{"compound": "Ta4Ru2N3", "space_group": "C2/m", "system": "+0.75% biaxial strain in the (001) plane", "method": "r2SCAN meta-GGA", "lattice constant a [Å]": 5.227, "lattice constant b [Å]": 9.260, "lattice constant c [Å]": 4.781, "density [g/cm³]": 13.89, "mean distance to the nearest neighbour [Å]": 2.117, "shortest distance from Ru to its first shell of neighbours [Å]": 2.180}
{"compound": "ScLuAl₂O₆", "space_group": "Pmma", "system": "external pressure of 2 GPa", "method": "DFT (PBEsol)", "mean electron effective mass [m_e]": 1.42}